DFT results

TM gives Zn₅AuY₂ (space group P2₁/m) a density of states within about 0.4 eV of the Fermi level of 0.541 states/eV per atom.

GGA-PBEsol gives TaV5Cr2 (space group I4/mmm) a density of states within about 0.4 eV of the Fermi level of 1.301 states/eV per atom, a shear modulus (Hill average) of 20.80 GPa, a Young's modulus (Hill average) of 60.43 GPa, a highest zone-centre vibration of the computed cell of 305.3 cm⁻¹, an energy of mixing from V3Cr and Ta3Cr in the P4/mmm structure of 32.78 meV/atom and a Poisson's ratio (Hill average) of 0.453.

GGA-PBEsol predicts that Mo₂ZrHf₃Ge₄ (space group Amm2) has a density of states within about 0.4 eV of the Fermi level of 0.353 states/eV per atom and an energy of mixing from Hf2MoGe2 and Zr2MoGe2 in the P4/mbm structure of -0.397 meV/atom.

BEEF-vdW predicts that B2 RuV (space group Pm-3m) has a density of states within about 0.4 eV of the Fermi level of 1.707 states/eV per atom.

HSE06 hybrid DFT gives a neutral Al-on-Li antisite in AlOsMoLi (space group F-43m) (periodic cell with 32 atoms) a density of states within about 0.4 eV of the Fermi level of 0.270 states/eV per atom.

vdW-DF-cx gives VCr4Al (space group F-43m) a density of states within about 0.4 eV of the Fermi level of 0.632 states/eV per atom.

WC gives WY₃O₇ (space group C222₁) a density of states within about 0.4 eV of the Fermi level of 0.273 states/eV per atom.

r2SCAN meta-GGA predicts that Ag₃CuPd₆Sb₂ (space group Cm) has a density of states within about 0.4 eV of the Fermi level of 0.359 states/eV per atom.

HSE06 hybrid DFT gives a substitutional As impurity at the Se site (site 1 of 5) in Pt₄SSe₅Te₂ (space group P3m1) (1-in-15 replacement) a density of states within about 0.4 eV of the Fermi level of 0.159 states/eV per atom.

r2SCAN meta-GGA predicts that a neutral vacant In site in InVSc₂N (space group P4/mmm) (periodic cell with 30 atoms) has a density of states within about 0.4 eV of the Fermi level of 0.532 states/eV per atom, a spin polarisation near the Fermi level of 4.69 %, a net spin moment of the cell of 13.73 μB and a largest spin moment on one atom of 1.879 μB.

GGA-PBEsol predicts that a substitutional K impurity at the La site (next to 8 Ge and 4 Pt) in PtLa₂Ge₃ (space group Pmm2) (1-in-8 replacement) has a density of states within about 0.4 eV of the Fermi level of 0.458 states/eV per atom.

WC gives CoFe₂ (space group P-6m2) a density of states within about 0.4 eV of the Fermi level of 1.592 states/eV per atom.

r2SCAN meta-GGA gives AlRuTi₅C₃ (space group R3m) a density of states within about 0.4 eV of the Fermi level of 0.443 states/eV per atom.

HSE06 hybrid DFT gives a neutral vacant Ni site in ZnNi₄U (space group F-43m) (periodic cell with 24 atoms) a density of states within about 0.4 eV of the Fermi level of 0.641 states/eV per atom.

r2SCAN meta-GGA gives a substitutional In impurity at the Mo site in MoZrS₂Te₂ (space group P3m1) (1-in-4 replacement) a density of states within about 0.4 eV of the Fermi level of 0.490 states/eV per atom.

HISS gives Pd₄Zr₃ (space group R-3) a density of states within about 0.4 eV of the Fermi level of 0.470 states/eV per atom.

HSE06 hybrid DFT predicts that Ca substituting for Ba in trigonal BaSi2 (space group P-3m1) (11.1% Ca) has a density of states within about 0.4 eV of the Fermi level of 0.191 states/eV per atom.

r2SCAN meta-GGA predicts that AlPd₆Mo (space group P4/mmm) has a density of states within about 0.4 eV of the Fermi level of 0.531 states/eV per atom, a spin polarisation near the Fermi level of 37.43 % and a largest spin moment on one atom of 0.955 μB.

N12 gives Be substituting for O (site 1 of 2) in SrNi4O8 (space group R-3m) (1 in 16) a density of states within about 0.4 eV of the Fermi level of 0.379 states/eV per atom, a spin polarisation near the Fermi level of 29.35 %, a net spin moment of the cell of 6.242 μB and a largest spin moment on one atom of 1.486 μB.

rev-vdW-DF2 gives a substitutional Sc impurity at the Zr site in ZrCaP₂ (space group R-3m) (1-in-7 replacement) a density of states within about 0.4 eV of the Fermi level of 0.209 states/eV per atom.

HSE06 hybrid DFT predicts that β-ZrSi has a density of states within about 0.4 eV of the Fermi level of 0.263 states/eV per atom.

GGA-PBEsol predicts that a neutral vacant Ti site (site 2 of 6) in NiPtTi₆Si₈ (space group Pm) (periodic cell with 32 atoms) has a density of states within about 0.4 eV of the Fermi level of 0.600 states/eV per atom.

r2SCAN+SOC gives a substitutional Y impurity at the Ba site in BaTeSe₂ (space group P4mm) (1-in-8 replacement) (remark: doubtful: the average over energy may be far from the value at the Fermi level itself, and can even change the other way) a density of states within about 0.4 eV of the Fermi level of 0.207 states/eV per atom.

HSE06 hybrid DFT gives Ga substituting for Sn in Sc2Pd2Sn (space group P4/mbm) (1 in 6) a density of states within about 0.4 eV of the Fermi level of 0.444 states/eV per atom.

HSE12 gives ZnAg₂Si₂ (space group C2/m) a density of states within about 0.4 eV of the Fermi level of 0.248 states/eV per atom.

HSE06 hybrid DFT gives a substitutional Zn impurity at the Ni site in Al₃Ni₂Sc (space group P6₃/mmc) (1-in-16 replacement) a density of states within about 0.4 eV of the Fermi level of 0.299 states/eV per atom.

r2SCAN meta-GGA predicts that a substitutional As impurity at the Sn site in niggliite (SnPt) (1-in-24 replacement) has a density of states within about 0.4 eV of the Fermi level of 0.318 states/eV per atom.

HSE06 hybrid DFT gives a substitutional Ru impurity at the Mg site in AlB2-type MgB₂ (space group P6/mmm) (1-in-18 replacement) a density of states within about 0.4 eV of the Fermi level of 0.190 states/eV per atom.

HSE06 hybrid DFT predicts that a neutral Mg vacancy (next to 12 Mg) in Mg14InBi (space group P-6m2) (48-atom cell) (remark: doubtful) has a density of states within about 0.4 eV of the Fermi level of 0.338 states/eV per atom.

r2SCAN+D3(BJ) predicts that a substitutional Se impurity at the S site (next to 2 Hf and 1 Zr) in Zr₂HfS₃Te₃ (space group P1) (1-in-12 replacement) has a density of states within about 0.4 eV of the Fermi level of 0.174 states/eV per atom.

r2SCAN meta-GGA predicts that a neutral O vacancy (next to 2 Ni and 2 Zn) in NiZn2O4 (space group Imma) (28-atom cell) has a density of states within about 0.4 eV of the Fermi level of 0.242 states/eV per atom, a spin polarisation near the Fermi level of 17.65 %, a net spin moment of the cell of 2.477 μB and a largest spin moment on one atom of 0.768 μB.

r2SCAN+D3(BJ)-ATM gives a substitutional Br impurity at the S site in lautite (CuAsS) (1-in-8 replacement) a density of states within about 0.4 eV of the Fermi level of 0.177 states/eV per atom.